Computed values

Formula & Space group & System & Theory & Remark & Result \\
\hline
CrNi$_{6}$Sb & #123 & neutral nickel monovacancy (next to 4 Cr and 8 Ni), supercell size: 32 atoms & r²SCAN & - & density of states within about 0.4 eV of the Fermi level 0.952 states/eV per atom; spin polarisation near the Fermi level 35.36 %; net spin moment of the cell 10.87 μB; largest spin moment on one atom 2.673 μB \\
CaY8 & I4/mmm & (110) surface, 15.0 Å film & BEEF-vdW & doubtful: it includes the strain energy of another functional's geometry & surface energy 1.09 J/m² \\
Ce$_{2}$NiGa$_{10}$ & #139 & neutral gallium monovacancy (site 1 of 4), supercell size: 26 atoms & PBEsol & doubtful & spin polarisation near the Fermi level 45.47 %; net spin moment of the cell 2.439 μB \\
Ti$_{4}$AuInC$_{2}$ & #187 & aluminum incorporated on the indium sublattice, site fraction 1/4 & r²SCAN+SOC & - & substitution energy 0.01 eV \\
Mo$_{2}$Rh$_{2}$Pt$_{5}$ & #12 & - & r²SCAN & - & shortest distance between two atoms 2.704 Å \\
D019 Ti3Sn & P63/mmc & - & HSE06 & - & density of states within about 0.4 eV of the Fermi level 0.790 states/eV per atom \\
Ca$_{3}$Pt$_{7}$Al$_{2}$ & #12 & neutral platinum monovacancy (7-fold site), supercell size: 36 atoms & LDA & - & density of states within about 0.4 eV of the Fermi level 0.430 states/eV per atom \\
Ti$_{5}$Se$_{4}$ & #87 & zirconium incorporated on the titanium sublattice (7-fold site), site fraction 1/15 & r²SCAN & - & substitution energy -0.01 eV \\
HgZn$_{2}$S$_{3}$ & #36 & (110) slab, 7.6 Å thick & GAM & - & electron affinity 3.97 eV \\
BaI$_{4}$ & #2 & (010) slab, 15.7 Å thick & r²SCAN & - & mean distance to the nearest neighbour 3.156 Å; distance between the film's outermost nuclei 14.70 Å; shortest distance between two atoms 2.914 Å \\
InSnSe$_{3}$ & #2 & (001) slab, 14.4 Å thick & PBEsol & - & density of states within about 0.2 eV of the Fermi level 0.287 states/eV per atom \\
Mg$_{3}$PdAl$_{3}$Sn$_{2}$ & #189 & - & vdW-DF3-opt2 & - & formation energy -0.30 eV per atom \\